First-principles data

When AgZn₂AlS₄ (space group I4̄2m) is calculated with r2SCAN+D3(BJ), the V/N is 20.1 Å³ per atom.
When Ca₃GeO₅ (space group P4̄3m) is calculated with rigid-ion Morse (force field), the V/N is 14.8 Å³ per atom.
We ran PBEsol on ZnCu5 (space group P4/mmm) and found that its V/N is 11.6 Å³ per atom.
We ran SOGGA11 on CdHg₃ZnSe₅ (space group Imm2) (at 2 GPa) and found that its V/N is 29.2 Å³ per atom.
We ran PBEsol on BaCa₃Ge₈ (space group R32) (-1.5% uniaxial strain along [0001]) and found that its V/N is 24.1 Å³ per atom.
When Li₂CdSiSe₂STe (space group Cm) (+2.4% biaxial strain in the (001) plane) is calculated with r2SCAN, the V/N is 24.9 Å³ per atom.
We ran PET-OMat-S (machine-learned potential) on Ta₂CrFe (space group Fm3̄m) (+1% biaxial strain in the (001) plane) and found that its V/N is 14.7 Å³ per atom.
We ran r2SCAN on Rb3K3OTe2 (space group Fmm2) and found that its V/N is 35.9 Å³ per atom.